HSE06 gives oxygen vacancy (V_O) close to the interface between amorphous SiO$_{2}$ and amorphous InGaZnO$_{4}$ (model 2) (z = 6.4 Å into a-InGaZnO$_{4}$ (z = 0 at interface 2), bonding neighbors: 2 Ga, 1 In, 1 Zn) (remark: one site in one model; shallow levels aren't counted; includes a wider rearrangement of the stack; a lower structure may be missing) a stable defect charge from VBM to CBM of amorphous InGaZnO$_{4}$ of 2 e.

r2SCAN gives near-interface Al_Ga in an a-Al$_{2}$O$_{3}$/a-InGaZnO$_{4}$ stack (within non-crystalline InGaZnO$_{4}$, 0.4 Å from interface no. 1) (remark: one site in one model; shallow levels aren't counted) a stable defect charge from VBM to CBM of amorphous InGaZnO$_{4}$ of 0.00 e.